First-principles data

| formula | system | method | remark | electron-impact ionization rate coefficient (Maxwellian electrons, kT = 2 eV) [m³/s] | electron-impact ionization rate coefficient (Maxwellian electrons, kT = 3 eV) [m³/s] | electron-impact ionization rate coefficient (Maxwellian electrons, kT = 5 eV) [m³/s] | electron-impact ionization rate coefficient (Maxwellian electrons, kT = 10 eV) [m³/s] |
|---|---|---|---|---|---|---|---|
| gaseous SiF(OMe) | name: fluoro(methoxo)silicon | binary-encounter-Bethe (BEB) theory on Hartree-Fock orbitals with an ωB97M-V threshold | not checked against measurements | 1.5e-16 | 1.2e-15 | 8.4e-15 | 4.7e-14 |
| gaseous TaCl2(NMe2) | name: dichloro(dimethylamido)tantalum | binary-encounter-Bethe (BEB) theory on Hartree-Fock orbitals with an ωB97M-V threshold | not checked against measurements; Hartree-Fock's electronic state may differ from DFT's; a ground state's spin is unsure; spin-contaminated | 1.3e-15 | 6.6e-15 | 3.2e-14 | 1.4e-13 |
| gaseous FeCp(CO)2 | name: dicarbonyl(cyclopentadienyl)iron | binary-encounter-Bethe (BEB) theory on Hartree-Fock orbitals with an ωB97M-V threshold | not checked against measurements; Hartree-Fock's electronic state may differ from DFT's | 5.6e-16 | 3.5e-15 | 2e-14 | 1.1e-13 |
| gaseous Al(NMe2)3 | name: tris(dimethylamido)aluminium | binary-encounter-Bethe (BEB) theory on Hartree-Fock orbitals with an ωB97M-V threshold | not checked against measurements | 1.1e-15 | 6.6e-15 | 3.7e-14 | 1.8e-13 |
| gaseous AsEt | name: ethylarsenic | binary-encounter-Bethe (BEB) theory on Hartree-Fock orbitals with an ωB97M-V threshold | not checked against measurements | 6.1e-16 | 3.7e-15 | 1.9e-14 | 8.2e-14 |
| gaseous IrH2Cl2 | name: dichlorodihydridoiridium | binary-encounter-Bethe (BEB) theory on Hartree-Fock orbitals with an ωB97M-V threshold | not checked against measurements; Hartree-Fock's electronic state may differ from DFT's | 2e-16 | 1.9e-15 | 1.4e-14 | 8e-14 |
| gaseous Pt(CO)2(NH3) | name: amminedicarbonylplatinum | binary-encounter-Bethe (BEB) theory on Hartree-Fock orbitals with an ωB97M-V threshold | not checked against measurements; Hartree-Fock's electronic state may differ from DFT's | 5.9e-16 | 3.8e-15 | 2.1e-14 | 1e-13 |
| gaseous V(OiPr)2 | name: diisopropoxovanadium | binary-encounter-Bethe (BEB) theory on Hartree-Fock orbitals with an ωB97M-V threshold | not checked against measurements; Hartree-Fock's electronic state may differ from DFT's | 4.6e-16 | 3.6e-15 | 2.5e-14 | 1.4e-13 |
| gaseous Mo(MeCp)(CO)2 | name: dicarbonyl(methylcyclopentadienyl)molybdenum | binary-encounter-Bethe (BEB) theory on Hartree-Fock orbitals with an ωB97M-V threshold | not checked against measurements; its ionization threshold is unsure; Hartree-Fock's electronic state may differ from DFT's | 1.2e-15 | 7e-15 | 3.6e-14 | 1.7e-13 |
| gaseous CoF(CO)3 | name: tricarbonylfluorocobalt | binary-encounter-Bethe (BEB) theory on Hartree-Fock orbitals with an ωB97M-V threshold | not checked against measurements; Hartree-Fock's electronic state may differ from DFT's; a ground state's spin is unsure | 1.2e-16 | 9.2e-16 | 6.8e-15 | 4.6e-14 |
| gaseous CuCl(C2Me2) | name: (2-butyne)chlorocopper | binary-encounter-Bethe (BEB) theory on Hartree-Fock orbitals with an ωB97M-V threshold | not checked against measurements; its ionization threshold is unsure; Hartree-Fock's electronic state may differ from DFT's | 5.1e-16 | 3.5e-15 | 2e-14 | 1e-13 |
| gaseous Ga(EtCp) | name: (ethylcyclopentadienyl)gallium | binary-encounter-Bethe (BEB) theory on Hartree-Fock orbitals with an ωB97M-V threshold | not checked against measurements | 1e-15 | 6.2e-15 | 3.2e-14 | 1.5e-13 |
| gaseous HCO | name: formyl radical | binary-encounter-Bethe (BEB) theory on Hartree-Fock orbitals with an ωB97M-V threshold | not checked against measurements | 6.9e-17 | 5.1e-16 | 3.3e-15 | 1.9e-14 |
| gaseous BF3(thf) | name: trifluoro(tetrahydrofuran)boron | binary-encounter-Bethe (BEB) theory on Hartree-Fock orbitals with an ωB97M-V threshold | not checked against measurements | 6.7e-17 | 8.9e-16 | 8.9e-15 | 6.6e-14 |
| gaseous WCl3(OH) | name: trichloro(hydroxo)tungsten | binary-encounter-Bethe (BEB) theory on Hartree-Fock orbitals with an ωB97M-V threshold | not checked against measurements; Hartree-Fock's electronic state may differ from DFT's | 3e-16 | 2.5e-15 | 1.7e-14 | 9.6e-14 |
| gaseous ReBr4 | name: rhenium tetrabromide | binary-encounter-Bethe (BEB) theory on Hartree-Fock orbitals with an ωB97M-V threshold | not checked against measurements; Hartree-Fock's electronic state may differ from DFT's | 5e-16 | 4.3e-15 | 2.8e-14 | 1.4e-13 |